Calculations on LaPd (space group #63) with r2SCAN yield a one-dimensional rms displacement of La atoms at 0 K of 0.041 angstrom and a one-dimensional rms displacement of Pd atoms at 0 K of 0.047 angstrom.

With r2SCAN, we obtain for CuMoO4 (space group #2) a one-dimensional rms displacement of Cu atoms at 0 K of 0.042 angstrom, a one-dimensional rms displacement of Mo atoms at 0 K of 0.034 angstrom and a one-dimensional rms displacement of O atoms at 0 K of 0.059 angstrom.

Calculations on K6MgO4 (space group #186) with r2SCAN yield a one-dimensional rms displacement of K atoms at 0 K of 0.060 angstrom, a one-dimensional rms displacement of Mg atoms at 0 K of 0.052 angstrom and a one-dimensional rms displacement of O atoms at 0 K of 0.067 angstrom.

With r2SCAN, we obtain for Pd3Tl2S2 (space group #166) a one-dimensional rms displacement of Pd atoms at 0 K of 0.043 angstrom, a one-dimensional rms displacement of Tl atoms at 0 K of 0.040 angstrom and a one-dimensional rms displacement of S atoms at 0 K of 0.052 angstrom.